First-principles data

| compound | symmetry | case | method | result | experiment |
|---|---|---|---|---|---|
| K₂Au₂SbTe | P6̄m2 | - | r2SCAN+rVV10 | calculated electronic band gap 0.0 eV | - |
| wurtzite aluminum antimonide | - | - | HSE06 | magnetic moment 0.0 μB/atom | - |
| Ca₃O₂(OH)₂ | P6₃mc | start: r²SCAN | GW (G0W0@r2SCAN) | calculated electronic band gap 6.9 eV | - |
| CdI2-type tin diselenide | - | - | DD-r2SCANH with spin-orbit coupling | calculated electronic band gap 1.4 eV | band gap 1.0 eV |
| Rb₂NaTlBr₆ | Fm3̄m | - | r2SCAN+rVV10 | mh* along the heaviest direction 1.84 mₑ; separation ΔE between the top valence band and the next lower band at the hole band edge 0.00 eV; minimum energy separation to the next conduction band for states near the CBM 3.70 eV; minimum splitting between the top two valence bands near the VBM 0.00 eV; energy separation between the CBM and the opposite-spin conduction band edge 0.00 eV; energy separation between the VBM and the opposite-spin valence band edge 0.00 eV | - |
| SrGe₂B₂O₈ | Pnma | - | r2SCAN | electron effective mass for density of states calculations 0.53 mₑ; lightest principal electron mass 0.51 mₑ; heaviest principal electron mass 0.57 mₑ; splitting between the lowest and next conduction bands at the conduction band minimum 1.37 eV; hole density-of-states effective mass 15.78 mₑ; smallest principal effective mass of holes 10.65 mₑ | - |
| Na₁₁Te₄F₃ | I4mm | - | r2SCAN | calculated electronic band gap 2.0 eV | - |
| LiMgAgHg | F4̄3m | - | r2SCAN | ρ 7.87 g/cm^3; decomposition energy (negative if stable) 37 meV/atom; energy of cohesion 1.91 eV atom⁻¹; DOS at EF 0.28 per eV per atom | - |
| sodium tin trichloride | R3c | - | HSE06 | calculated electronic band gap 4.4 eV | - |
| Ni2PdAl2 | I4/mmm | - | r2SCAN | magnetic moment 0.0 μB/atom | - |
| LiLu(CN₂)₂ | C2/m | - | HSE06 | calculated Eg^dir 5.03 eV; ρ 4.36 g/cm^3 | - |
| NbSeBr | R3m | - | r2SCAN+rVV10 | volume 22 A^3/atom | - |
| Li₂BeO₂ | P3̄m1 | gap: HSE06, wavelength: 589, thickness: 500 | r2SCAN+rVV10 | calculated Kane energy at the minimum direct band gap 4.37 eV | - |
| aluminum arsenate | I4₁md | - | HSE06 | calculated Eg^dir 2.90 eV | - |
| SrCu3O4 | Pmmm | - | rev-vdW-DF2 | ρ 5.38 g/cm^3; decomposition energy (negative if stable) 59 meV/atom; DOS at EF 0.25 per eV per atom | - |
| LuAl₃C₃ | P6₃/mmc | - | r2SCAN+rVV10 | electron effective mass for density of states calculations 0.85 mₑ; lightest principal electron mass 0.25 mₑ; heaviest principal electron mass 0.60 mₑ; splitting between the lowest and next conduction bands at the conduction band minimum 0.36 eV; hole density-of-states effective mass 0.52 mₑ; smallest principal effective mass of holes 0.15 mₑ | - |